Calculated properties

La-123 (No. 47) | DFT (r2SCAN) | photon-energy span of the hyperbolic band: 0.09 eV | C*: 3 | L*: 51 | CIELAB red–green component: 2 | b* value: -2 | minimum plasma frequency over polarization directions: 0.51 eV
Pr<sub>2</sub>CuSn<sub>4</sub> (No. 62) | DFT (r2SCAN) | photon-energy span of the hyperbolic band: 0.00 eV | C*: 2 | L*: 78 | CIELAB red–green component: 0.00 | b* value: 2 | minimum plasma frequency over polarization directions: 2.54 eV
Zr<sub>5</sub>Al<sub>3</sub>C (No. 193) | DFT (r2SCAN) | photon-energy span of the hyperbolic band: 0.00 eV | C*: 0.0 | L*: 77 | CIELAB red–green component: 0.00 | b* value: 0.0 | minimum plasma frequency over polarization directions: 2.04 eV
IrIn<sub>2</sub> (No. 70) | DFT (r2SCAN) | photon-energy span of the hyperbolic band: 0.00 eV | C*: 2 | L*: 70 | CIELAB red–green component: 2 | b* value: 0.0 | minimum plasma frequency over polarization directions: 4.32 eV
Ca3LaInO4 (I4mm) | DFT (r2SCAN) | photon-energy span of the hyperbolic band: 0.10 eV | C*: 18 | L*: 61 | CIELAB red–green component: 1 | b* value: 18 | minimum plasma frequency over polarization directions: 0.08 eV
tantalum diselenide (No. 166) | DFT (r2SCAN) | photon-energy span of the hyperbolic band: 0.63 eV | C*: 26 | L*: 66 | CIELAB red–green component: 12 | b* value: 24 | minimum plasma frequency over polarization directions: 1.99 eV
CaMgSi<sub>4</sub> (No. 71) | DFT (r2SCAN) | photon-energy span of the hyperbolic band: 0.26 eV | C*: 5 | L*: 74 | CIELAB red–green component: 4 | b* value: -3 | minimum plasma frequency over polarization directions: 4.00 eV
Ag<sub>5</sub>In<sub>12</sub>Sn (No. 97) | DFT (r2SCAN) | photon-energy span of the hyperbolic band: 0.00 eV | C*: 1 | L*: 93 | CIELAB red–green component: 0.00 | b* value: 1 | minimum plasma frequency over polarization directions: 5.58 eV
Cs<sub>6</sub>Pt<sub>7</sub>Ge<sub>7</sub> (No. 174) | DFT (r2SCAN) | photon-energy span of the hyperbolic band: 0.32 eV | C*: 10 | L*: 73 | CIELAB red–green component: -1 | b* value: 10 | minimum plasma frequency over polarization directions: 0.33 eV
Ca<sub>2</sub>C<sub>3</sub> (No. 220) | DFT (r2SCAN) | photon-energy span of the hyperbolic band: 0.00 eV | C*: 82 | L*: 71 | CIELAB red–green component: 16 | b* value: 80 | total solar absorptance of a smooth, flat surface: 57 %
FeCo<sub>2</sub>Si<sub>6</sub> (No. 63) | DFT (r2SCAN) | photon-energy span of the hyperbolic band: 0.00 eV | C*: 3 | L*: 65 | CIELAB red–green component: 3 | b* value: 0.0 | minimum plasma frequency over polarization directions: 2.42 eV
MgTi<sub>3</sub>N<sub>4</sub> (No. 65) | DFT (r2SCAN) | photon-energy span of the hyperbolic band: 0.00 eV | C*: 11 | L*: 51 | CIELAB red–green component: 1 | b* value: -11 | minimum plasma frequency over polarization directions: 4.97 eV